When zincblende aluminum monophosphide (F-43m) is calculated with GFN1-xTB (tight binding), the bulk modulus B0 is 69 GPa. Experimentally, AlP (F-43m) has a bulk modulus of 95 GPa.
We ran DFT (LDA) on BiGaSe₂Te (R3m) (remark: doubtful: it includes the strain energy of another functional's geometry) and found that its heat of formation is -0.28 eV per atom.
We ran DFT-PBE on CaHfSb2S2 (P4mm) (on the lattice of SrHfSb2S2) and found that its calculated electronic band gap is 0.00 eV.
We ran HSE06@PBE on ordered Zn₀.₅Hg₀.₅S₀.₅Se₀.₅ (R3m) (ε_[11-20] = -1%, uniaxial) and found that its calculated electronic band gap is 1.20 eV.
We ran CHGNet 0.3.0 (machine-learned potential) on a nanosheet of MoReS₈V₂ (uniaxial strain εyy = +1.5%, y in-plane and ⊥ shortest lattice vector) and found that its strain energy Es is 1.284 meV per atom and its σ2D (uniaxial, tensile positive) is 0.745 N/m.
We ran DFT-PBE on a nanosheet of BiTe₃V (lattice parameters set to BiSbTe₃ values) (remark: doubtful) and found that its electron affinity is 4.44 eV.
We ran DFT-PBE on hexagonal manganese monotelluride (biaxially strained by +2.4% in the (0001) plane) and found that its a-axis length is 4.198 Å, its c-axis length is 6.310 Å, its theoretical density is 6.294 g/cc, its average nearest-neighbour interatomic distance is 2.892 Å, its min. Te–1NN distance is 2.892 Å and its d_max from Te to its first coordination shell is 2.892 Å. In experiments on unstrained MnTe (hexagonal, P63/mmc), the density is 6 g/cm³ (298 K). In experiments on unstrained MnTe (α, NiAs type, P63/mmc), a = 4.143 Å (293 K).
We ran DFT-PBEsol on zirconium(IV) selenide (ZrSe₂) (Fm-3m) and found that its lowest zone-center optical phonon frequency (negative if imaginary) is 127.9 cm^-1.
We ran DFT (r2SCAN) on AsBrNaY (R3m) (external pressure of 6 GPa) and found that its mean atomic volume is 23.6 Å³ per atom.
We ran PET-OMat-S (machine-learned potential) on NiRuSi₄ (R-3m) and found that its Voigt–Reuss–Hill shear modulus is 31.95 GPa, its polycrystalline Young's modulus (Hill) is 89.50 GPa, its elastic constant C11 is 185.3 GPa, its elastic constant C12 is 132.1 GPa, its elastic constant C13 is 123.9 GPa and its elastic constant C33 is 226.4 GPa.
When Ge3Si3N8 (R3) (-1.5% biaxial strain in the (0001) plane) is calculated with GLLB-SC (remark: doubtful), the hole effective mass (harmonic mean over directions) is 1.346 m_0.
We ran MACE-MPA-0 (machine-learned potential) on ordered PdGe₀.₅Si₀.₅ (P2₁/m) and found that its mean atomic volume is 15.5 Å³ per atom.